Calculated properties

ωB97M-V/SMD//B3LYP-D4 with 12 explicit outer waters gives [WO3(C3H4O3)]2- (solvent: water) (trigonal bipyramidal, singlet, ligand bound by 1 alcohol O and 1 carboxyl O; ligand, in any protonation state: L-lactate) a total intrinsic atomic orbital charge on the outer waters of -0.58 e.
r²SCAN predicts that interstitial S diffusion in tungsten carbide (WC) (P-6m2) (ground state S on an C site with that C atom ejected, highest saddle for diffusion in the (001) plane, S coordinated by 3 C and 2 W) (remark: rough, from a coarse k-mesh) has a relaxation volume of 14.0 Å³.
G0W0@ωB97X-D3(BJ)//ωB97X-D3(BJ) predicts that gaseous MgCp(NEt2) (name: (cyclopentadienyl)(diethylamido)magnesium) (remark: not checked against measurements) has a binding energy of occupied level 8 (counted from the highest, with levels of like energy grouped) of 13.1 eV, a binding energy of occupied level 9 (counted from the highest, with levels of like energy grouped) of 13.7 eV, a binding energy of occupied level 10 (counted from the highest, with levels of like energy grouped) of 13.8 eV, a binding energy of occupied level 11 (counted from the highest, with levels of like energy grouped) of 14.1 eV, a binding energy of occupied level 12 (counted from the highest, with levels of like energy grouped) of 15.0 eV and a binding energy of occupied level 13 (counted from the highest, with levels of like energy grouped) of 15.5 eV.
r²SCAN predicts that Mg incorporated on the Al sublattice paired with the Al vacancy in corundum (aluminum oxide) (most favourable atomic arrangement for each defect charge) (remark: the spin is unsure; the pair may not be bound; its two charges lie on unlike sites or axes; not checked against measurements) has a transition level above valence band (-1/-2) of 0.70 eV, a pressure coefficient of the transition level's height above the valence band (-1/-2) of 19 meV/GPa and a pressure coefficient of the transition level's depth below the conduction band (-1/-2) of 31 meV/GPa.
HSE06 gives Al on Zr's site next to W on Hf's site in HfZrO4 (Pc) (polar orthorhombic phase, Hf and Zr in alternate (001) planes, charge +2, spin 1/2, about C1 symmetry, nucleus: O with 1 Al at 1.99 Å, 1 Zr at 2.06 Å and 1 Hf at 2.16 Å, 2.35 Å from the atom with the most spin) an isotropic ¹⁷O hyperfine coupling a of -38.2 MHz, an axial ¹⁷O hyperfine coupling b (A∥ = a + 2b) of -30.8 MHz, a quadrupole coupling eQVzz/h of ¹⁷O of -2.20 MHz, a field-gradient asymmetry η of 0.56, a net spin on the atom (in its Voronoi cell) of 0.184 electrons and a net s spin on the atom (in its PAW sphere) of 0.006 electrons.
r2SCAN on HSE06 geometries predicts that Cl incorporated on the O sublattice paired with the F interstitial in monoclinic zirconium dioxide (P2_1/c) (charge +1, spin 1/2, on the O site with 3 Zr at a mean 2.09 Å, about C1 symmetry, nucleus: Zr with 7 O at 2.04 to 2.36 Å and 1 Cl at 2.92 Å, 2.18 Å from the atom with the most spin) (remark: this charge is never the stable one) has a quadrupole coupling eQVzz/h of ⁹¹Zr of 25.0 MHz and a net spin on the atom (in its Voronoi cell) of -0.012 electrons.
HSE06 predicts that Sc on Ga's site next to interstitial N in wurtzite GaN (P63mc) (charge +2, spin 1/2, about Cs symmetry, nucleus: Sc with 6 N at 2.02 to 2.40 Å, part of the defect, 2.36 Å from the atom with the most spin) (remark: transition-metal guests' couplings missed their lab check) has a principal ⁴⁵Sc hyperfine value (smallest in size) of -12.6 MHz, a principal ⁴⁵Sc hyperfine value (middle in size) of -15.7 MHz, a principal ⁴⁵Sc hyperfine value (largest in size) of -17.7 MHz and a core-polarization part of the isotropic ⁴⁵Sc hyperfine coupling of -2.00 MHz.
HSE06 predicts that In on Si's site next to interstitial Cr in diamond cubic Si (Fd-3m) (charge +1, spin 2, about Cs symmetry, nucleus: In with 4 Si at 2.45 to 2.68 Å and 1 Cr at 2.61 Å, part of the defect, 2.61 Å from the atom with the most spin) (remark: rough, as it's sensitive to the k-mesh; the isotropic part lacks core polarization) has a principal ¹¹⁵In hyperfine value (smallest in size) of -1.44 MHz, a principal ¹¹⁵In hyperfine value (middle in size) of -13.2 MHz and a principal ¹¹⁵In hyperfine value (largest in size) of -42.1 MHz.
r²SCAN predicts that an O atom (bonded to 1 In and 2 Ga; 3.38 Å from the defect) at an O vacancy (charge 0; the missing O was bonded to 3 In and 1 Ga; nearest metals Ga at 1.6 Å, In at 1.8 Å, In at 2.6 Å, In at 2.7 Å and Ga at 3.2 Å) in amorphous 1:4:1 indium-gallium-zinc oxide (remark: not checked against measurements; a learned potential made the glass; with the core hole its sign may differ) has an initial-state O 1s binding-energy shift (relative to its element's mean in the defect-free film) of 0.16 eV and an initial-state O 1s binding-energy shift (relative to the same atom without the defect) of -0.06 eV.
HSE06 predicts that Al on Ga's site next to a vacancy of Ga in InGaZnO4 (P2/m) (with its cations ordered, net spin 1 μB at charge -2 and 0 μB at charge -3, in a metastable form at charge -3) (remark: such values missed their lab check) has a relaxation energy (charge -2, from the geometry of charge -3) of 0.88 eV, a Huang Rhys factor (charge -2, from the geometry of charge -3) of 33, an effective phonon energy (charge -2, along the -2/-3 configuration coordinate) of 21 meV, a relaxation energy (charge -3, from the geometry of charge -2) of 1.30 eV, a Huang Rhys factor (charge -3, from the geometry of charge -2) of 49 and an effective phonon energy (charge -3, along the -2/-3 configuration coordinate) of 23 meV.
HSE06+rVV10 on r2SCAN+rVV10 geometries gives single Mg atom on freestanding 1H-WSe2 monolayer with two adjacent Se column vacancies (four Se atoms missing) (remark: the same calculation in r2SCAN+rVV10 missed its lab check) a binding energy (at its deepest site, against the free atom, positive if bound) of 2.33 eV, an energy relative to the free atom (at the transition state for passing through) of -0.34 eV, an energy relative to an adatom on the pristine sheet (at its deepest site) of -2.02 eV and an energy relative to an adatom on the pristine sheet (at the transition state for passing through) of -0.04 eV.
HSE06 predicts that Co incorporated on the Ti sublattice in rutile (titania) (charge 0, spin 1/2, about C1 symmetry, nucleus: Co with 6 O at 1.85 to 1.91 Å, part of the defect and with the most spin) (remark: transition-metal guests' couplings missed their lab check; a lower, rearranged state exists; the orbital term is left out, and may be large) has an isotropic ⁵⁹Co hyperfine coupling a of -113 MHz and an axial ⁵⁹Co hyperfine coupling b (A∥ = a + 2b) of -126 MHz.
r²SCAN predicts that brittle cleavage parallel to the (11-20) crystallographic plane of titanium diboride (TiB2) (P6/mmm) (AlB2 prototype) (remark: this method missed its lab check; leaves out plastic flow and lattice trapping) has a Griffith mode-I fracture toughness (lowest over the crack front's directions) of 2.29 MPa m^0.5 and a Griffith mode-I fracture toughness (highest over the crack front's directions) of 2.38 MPa m^0.5.
harmonic transition-state theory on optB88-vdW//rev-vdW-DF2 gives the reaction Al(C2H5)(acac)* → Al(acac)* + C2H5* on Al-terminated Ni2Al3(10-11) (acac: acetylacetonate) (remark: the same calculation in rev-vdW-DF2 missed its lab check on barriers; the saddle has no imaginary mode on a rigid slab) a log10 of the forward rate constant in s⁻¹ (200 °C) of 2.6, a log10 of the forward rate constant in s⁻¹ (300 °C) of 4.1, a log10 of the forward rate constant in s⁻¹ (400 °C) of 5.2 and a log10 of the backward rate constant in s⁻¹ (300 °C, per site at unit coverages) of 6.1.
B3LYP-D4/C-PCM with no outer waters gives aqueous [Ba(C6H5O2)(H2O)8]⁺ (capped square antiprismatic, singlet, ligand bound by 1 phenolic O, protonated at phenolic O; ligand, in any protonation state: catecholate) a bond length from Ba to the ligand's phenolic O of 2.687 Å, a shortest bond length from Ba to water of 2.837 Å and a longest bond length from Ba to water of 2.943 Å.
harmonic transition-state theory on rev-vdW-DF2 gives the Si2H6* → SiH3SiH2* + H* step on Co/Si-terminated CoSi(100) carrying 3.2 preadsorbed N,N'-dimethylacetamidinate (Me-amd) ligands per nm² (1.56 nm² cell, Me-amd: N,N'-dimethylacetamidinate) (remark: this method missed its lab check on clean surfaces' barriers; the layer has a lower arrangement that the search missed) a log10 of the reaction probability per collision from the gas (300 °C, if the layer doesn't block it) of 0.0.
HSE06 on r2SCAN geometries predicts that an O atom (bonded to 2 In and 1 Ga; 2.72 Å from the defect) at an O vacancy holding two H (charge +2; as one H on metal and a hydroxyl; the missing O was bonded to 2 In and 2 Ga; nearest metals Ga at 1.8 Å, Ga at 1.9 Å, In at 2.7 Å, In at 3.2 Å and Ga at 3.5 Å) in amorphous In-Ga oxide (In:Ga = 2:1) (remark: such values missed their lab check; a learned potential made the glass; includes a lasting rearrangement of the glass) has a quadrupole coupling C_Q of ¹⁷O of 5.50 MHz.
r2SCAN+rVV10 gives the band of the O-H stretch of weakly hydrogen-bonded OH bonded to Si (the higher in wavenumber of 2 such; one mode per cell) at the reacting site before the step O-HfI3* + H2O → O-HfI2(OH)* + HI (earlier: HfI4 binds at O-H and loses I as HI) on (101)-oriented alpha-cristobalite SiO2 with 4.9 Q3 Si-OH surface sites per nm² (lateral cell size 1.6 nm²) a mean length of the stretching bonds of 0.963 Å, a Cartesian force constant between the bond's two atoms (along the bond) of 49.4 eV/Å² and a hydrogen-bond length from H to O of 2.49 Å.
HSE06 on r2SCAN geometries predicts that an H atom (of a hydroxyl; nearest O at 0.982 and 1.80 Å; its O has Ga at 1.92 Å (which has 4 O), Zn at 2.03 Å (4 O), Zn at 2.25 Å (5 O)) at an O vacancy holding two H (charge +2; as one H on metal and a hydroxyl; the missing O was bonded to 4 Zn; nearest metals Zn at 1.8 Å, Zn at 1.9 Å, Zn at 2.1 Å, Zn at 2.4 Å and Zn at 3.4 Å) in amorphous gallium zinc oxide with an atomic Ga:Zn ratio of 1:2 (remark: such values missed their lab check, which had only other elements; a learned potential made the glass) has a quadrupole coupling C_Q of ²H of 0.237 MHz and a field-gradient asymmetry η of 0.08.
RPBE//rev-vdW-DF2 gives CH3CHCHC adsorbed on Al/Cu-terminated θ-CuAl2(101) (remark: the same calculation in rev-vdW-DF2 missed its lab check) a formation energy (against CH4(g) and H2(g)) of 5.48 eV.
rev-vdW-DF2 gives the reaction Ni(Me-amd)2(g) + Si2H6(g) → NiSi2(s) + 2 HMe-amd(g) + 2 H2(g) (HMe-amd: N,N'-dimethylacetamidine, Me-amd: N,N'-dimethylacetamidinate) (remark: this method missed its lab check, putting depositions too far uphill) an electronic reaction energy of -2.89 eV, a reaction free energy with each gas at 1 bar (200 °C) of -3.81 eV, a reaction free energy with each gas at 1 bar (300 °C) of -4.02 eV and a reaction free energy with each gas at 1 bar (400 °C) of -4.23 eV.
harmonic transition-state theory on RPBE//rev-vdW-DF2 predicts that the reaction Ni(iPr-amd)2* → Ni(CH3CH(CH2)NC(CH3)NCH(CH3)CH3)(iPr-amd)* + H* on Al/Ni-terminated NiAl(110) precovered with 0.6 iPr-amd per nm² (1.64 nm² cell, iPr-amd: N,N'-diisopropylacetamidinate) (remark: any barrier to entering the layer is left out; may be too fast, as any rise to the separated fragments isn't counted) has a log10 of the reaction probability per collision from the gas (300 °C, if the layer doesn't block it) of -35.6.
r²SCAN gives Re incorporated on the Al sublattice in titanium trialuminide (TiAl3) (I4/mmm) (energetically preferred site among the inequivalent ones) (remark: not checked against measurements) a solution energy (against bulk Re and bulk Al) of 0.90 eV.
r2SCAN on r2SCAN+rVV10 geometries gives a surface O atom (bonded to 2 Hf, and to Mo of the adsorbate; 0.1 Å below the adsorbate-free surface's top heavy atom; O-Hf 2.05 to 2.14 Å, O-adsorbate Mo 2.00 Å; one of 2 alike) beside the adsorbed product of the step O-H* + O-MoO2Cl* → (O)2MoO2* + HCl (earlier: MoO2Cl2 binds at O-H and loses Cl as HCl) on hydroxylated monoclinic HfO2(001) surface (7.6 bridging OH/nm²) (adsorbate coverage of 0.95 per nm²) (remark: the product may have lower forms) a Bader charge of O (ground state) of -1.21 e, a Bader charge of O (with the core hole, counting its charge) of -0.77 e and a range of the initial-state O 1s shifts over the like atoms (highest less lowest) of 0.26 eV.
CCSD(T) with measured sublimation enthalpies and rev-vdW-DF2's formation energy of the solid predicts that the reaction 7/3 Ti(C6H6)2(g) + 7 SiH2Cl2(g) → TiSi2(s) + 4/3 TiCl3(g) + 7/3 C6H6(g) + 5 SiCl2(g) + 7 C2H2(g) + 7 H2(g) has a reaction enthalpy at 298 K of 20.37 eV.
rev-vdW-DF2 gives interstitial H in the Ru(10-10) subsurface (least strongly bound atom of the H adlayer (10.1 nm⁻², 7 per cell), lowest-energy site at a depth of 2.15 to 4.3 Å, other adatoms remaining on the surface) a height of H above the clean surface's top atoms of -3.81 Å, a distance from H to the nearest Ru of 1.92 Å, a distance from H to the nearest other H of the layer of 5.05 Å and a Bader charge of H of -0.17 e.
rev-vdW-DF2 gives MoCp2Cl2 adsorbed on Mo(110) precovered with 11.4 O per nm² (simulation cell of 1.75 nm² in the surface plane) (remark: the layer has a lower arrangement that the search missed) a net Bader charge on the adsorbate of 0.14 e, a work function change on adsorption of -2.07 eV and a highest harmonic wavenumber of the adsorbate of 3183 cm-1.
LDA gives polar orthorhombic Hf0.25Zr0.75O2 (space group 29) with a cation-site Ti fraction of 6.25% (stress-free, single Zr23Hf7Ti2O64 special quasirandom structure, collective polarization reversal through the nonpolar tetragonal intermediate) (remark: the same calculation in r2SCAN+rVV10 missed its lab check; real films switch at far lower fields) an intrinsic coercive field from the path's steepest slope (forward) of 11.3 MV/cm and an intrinsic coercive field from the path's steepest slope (backward) of 12.0 MV/cm.
HSE06 predicts that polar orthorhombic (Pca21) HfO2 with C on 1.56% of the anion sites and compensating vacancies on 1.56% of the O sites (stress-free, Hf32CO62 cell, single domain, axis 1 the long one and 3 along the polarization as counted from fluorite) (remark: not checked against measurements) has a piezoelectric constant e33 of -1.00 C/m², a piezoelectric constant e31 of -1.67 C/m², a piezoelectric constant e32 of -1.18 C/m², a piezoelectric constant e15 of -0.23 C/m² and a piezoelectric constant e24 of 0.61 C/m².
r2SCAN+rVV10 gives polar orthorhombic (Pca21) ZrO2 with Ga on 12.5% of the cation sites and compensating vacancies on 3.12% of the O sites ((111) film at 0% biaxial strain, one quasi-random Zr28Ga4O62 cell, single domain, axis 1 the long one and 3 along the polarization as counted from fluorite) (remark: not checked against measurements; the polar phase is strongly distorted) an elastic constant C11 of 291 GPa, an elastic constant C22 of 359 GPa, an elastic constant C33 of 368 GPa, an elastic constant C23 of 128 GPa, an elastic constant C13 of 92 GPa and an elastic constant C12 of 129 GPa.
G0W0@ωB97X-D3(BJ)//ωB97X-D3(BJ) gives gaseous MnCp(CO)2(PH3) (name: dicarbonyl(cyclopentadienyl)(phosphine)manganese) (remark: not checked against measurements) a binding energy of occupied level 1 (counted from the highest, with levels of like energy grouped) of 7.2 eV, a binding energy of occupied level 2 (counted from the highest, with levels of like energy grouped) of 7.4 eV, a binding energy of occupied level 3 (counted from the highest, with levels of like energy grouped) of 7.7 eV, a binding energy of occupied level 4 (counted from the highest, with levels of like energy grouped) of 9.5 eV, a binding energy of occupied level 5 (counted from the highest, with levels of like energy grouped) of 11.2 eV and a binding energy of occupied level 6 (counted from the highest, with levels of like energy grouped) of 12.8 eV.
r²SCAN gives interfacial Sc in the Cu(111)/N-TiN(111) coincidence interface (N-terminated TiN) (solute on the most compressed Cu site, one per 0.66 nm², 4:3 cell match, 30° rotation, TiN strain -2.4% and -2.4%) (remark: not checked against measurements; an idealized interface, with no sites tried inside the TiN; the two sides sheared, so it depends on the coverage) a segregation energy from a substitutional site in bulk Cu (negative if bound) of -0.16 eV.